Computed values

Crystal; Symmetry; Method; Result
monoclinic SnTiS₄; #10; r2SCAN+rVV10; "interband ε2 (0.5 eV) 0.06; interband ε2 (0.75 eV) 0.18; interband ε2 (1 eV) 0.79; interband ε2 (1.25 eV) 7.2; interband ε2 (1.5 eV) 9.9; interband ε2 (2 eV) 8.9"
orthorhombic TlK; #64; DFT-r2SCAN; volume 40.1 Å³/atom